DFT results

We ran vdW-DF-C09 on Ti2CrCo intermetallic (#225) and found that its magnetic moment per atom is 0.14 Bohr magnetons per atom.
We ran rev-vdW-DF2 on a (10-11)-cut slab of YSi2 (yttrium disilicide) (about 8 Å thick) (remark: doubtful) and found that its density of states within about 0.2 eV of the Fermi energy is 0.342 states/eV per atom.
We ran PBEsol+D3 on a 2D slab of GeP (germanium phosphide) (#160) (1 layer) and found that its IP is 5.81 eV.
When BeSnSb2 (beryllium tin antimonide) (#122) is calculated with r2SCAN+D3(BJ) (remark: doubtful: it includes the strain energy of another functional's geometry), the enthalpy of formation is -0.01 eV per atom.
We ran M06-SX on S3SeSn4 (#8) (remark: doubtful: it includes the strain energy of another functional's geometry) and found that its ΔE_mix vs. Cmcm SnSe and Cmcm SnS is -2.787 meV atom⁻¹.
We ran r²SCAN on a neutral gallium-on-aluminum antisite defect in Ru3GaAl2 intermetallic (#65) (24-atom cell) and found that its density of states within about 0.4 eV of the Fermi energy is 0.732 states/eV per atom.
When NH4At (P-43m) is calculated with PET-MAD-S 1.6 (machine-learned potential), the vL (polycrystal) is 2.040 km s⁻¹, the vt (polycrystal) is 0.999 km s⁻¹ and the Debye temperature from elastic constants is 136.5 K.
We ran HSE on the (100) facet of orthorhombic silver indium selenide (11.0 Å film) and found that its electron affinity χ is 4.51 eV.
We ran EV93 on the (11-20) facet of FeCoNi2 intermetallic (#164) (4.9 Å film) and found that its WF is 3.80 eV.
When the (010) surface of NaLiZnSe2 (C2/m) (8.1 Å film) is calculated with HSE, the computed direct gap Eg,dir is 2.801 eV.
When Ta2Nb5Co6 intermetallic (#166) is calculated with MACE-MPA-0 (machine-learned potential), the B0 is 207 GPa.
We ran GGA-PBEsol on the (001) facet of Zr3Al2O (zirconium aluminum oxide) (#213) (5.5 Å film) and found that its surface energy γ is 1.99 J/m².
When the (11-20) facet of AgOSeY (#166) (5.9 Å film) is calculated with SevenNet-l3i5 (machine-learned potential) (remark: doubtful: the cells may differ in a second way, such as a distortion that only some of them made, so their differences needn't come from the stated change), the surface energy γ is 0.54 J/m².
We ran HSE12s on the (010) facet of Cs2PdS2 (cesium palladium sulfide) (#71) (18.4 Å film) and found that its IP is 4.41 eV.
We ran DFT-LDA on Sn substituting for Pt in A15 Mo3Pt (Pm-3n) (1 in 8) and found that its density of states within about 0.4 eV of the Fermi energy is 0.946 states/eV per atom.
When the (10-10) facet of PdNiIn3 intermetallic (#164) (15.4 Å film) is calculated with GGA-PBEsol, the density of states within about 0.2 eV of the Fermi energy is 0.408 states/eV per atom.
When Ta4VMo intermetallic (#139) is calculated with MACE-MPA-0 (machine-learned potential), the enthalpy of formation is -0.05 eV per atom.
We ran r²SCAN on S2Se5TeZr4 (#156) and found that its density of states within about 0.4 eV of the Fermi energy is 0.217 states/eV per atom.
When copper substituting for mercury in CdHgZn2Se4 (cadmium mercury zinc selenide) (#6) (1 in 4) is calculated with LC-ωPBE (remark: doubtful), the computed max. energy gap near EF is 4.684 eV.
We ran MACE-MPA-0 (machine-learned potential) on a neutral platinum-on-nickel antisite defect (site 3 of 4) in Fe6CoPtNi4 intermetallic (#8) (36-atom cell, from the pure elements) and found that its formation enthalpy is -0.35 eV.
When Pb substituting for Mg (13-fold site) in Mg2Ga (P-62m) (1 in 18) is calculated with DFT-LDA (remark: doubtful: it includes the strain energy of another functional's geometry), the energy of substitution is 0.37 eV.
We ran MS-B86bl on Ag2CuAl5 intermetallic (#65) and found that its density of states within about 0.4 eV of the Fermi energy is 0.351 states/eV per atom.
We ran GGA-PBEsol on CuMn2Ge2 (copper manganese germanide) (#13) and found that its a is 3.975 Å, its unit-cell parameter b is 6.685 Å and its c-axis length is 4.962 Å.
We ran HSE on a neutral Li vacancy in FrLiHgS2 (I-4m2) (25-atom cell) and found that its computed max. energy gap near EF is 2.095 eV and its computed highest occupied to lowest unoccupied eigenvalue gap is 0.000 eV.
When silicon substituting for germanium in HfTaGe (hafnium tantalum germanide) (#139) (1 in 10) is calculated with GGA-PBEsol, the energy of substitution is -0.25 eV.
We ran r²SCAN on the (010) facet of UAg2Tl2Se4 (uranium silver thallium selenide) (#12) (4.2 Å film) and found that its IP is 5.44 eV.
We ran DFT-LDA on Tl2MnSnBr6 (R-3) and found that its magnetic moment per atom is 0.50 Bohr magnetons per atom.
When iridium substituting for aluminum in L12 titanium trialuminide (1 in 24) is calculated with rMS-RPBEl, the density of states within about 0.4 eV of the Fermi energy is 0.452 states/eV per atom.
When molybdenum substituting for nickel in 2H-barium nickelate (#194) (25% Mo) is calculated with mTASK, the cell spin magnetic moment is 1.996 μ_B and the largest on-site spin moment is 1.595 μ_B.
When As substituting for Ge (next to 3 Hf and 6 Ru) in HfRuGe (Cc) (1 in 12) is calculated with MACE-MPA-0 (machine-learned potential), the energy of substitution is -0.10 eV.
We ran r2SCAN+SOC on the (11-20) facet of Li2BaCaP2 (lithium barium calcium phosphide) (#164) (6.6 Å film) and found that its IP is 3.48 eV.
We ran HSE on zinc substituting for aluminum in WAlO4 (tungsten aluminum oxide) (#12) (25% Zn) and found that its computed max. energy gap near EF is 0.923 eV and its computed highest occupied to lowest unoccupied eigenvalue gap is 0.000 eV.